Li₂GeTcO₅ (#129) was studied in r2SCAN+rVV10, where its density equals 4.65 g/cm³, its energy above competing phases equals 104 meV/atom and its cohesive energy equals 5.06 eV/atom.
Within r2SCAN, Th₃As₂ (#62) (no spin) is found to have a density of 10.03 g/cm³, a cohesive energy of 5.81 eV/atom and a states at Fermi level of 0.644 per eV per atom.
Gd2CuAuGe2 (Cm) was studied in r2SCAN, where its density equals 9.72 g/cm³, its cohesive energy equals 4.65 eV/atom and its states at Fermi level equals 0.168 per eV per atom.
BaPd₃H₆ (#191) was studied in r2SCAN, where its density equals 5.79 g/cm³, its energy above competing phases equals 37 meV/atom, its cohesive energy equals 3.12 eV/atom and its states at Fermi level equals 0.03 per eV per atom.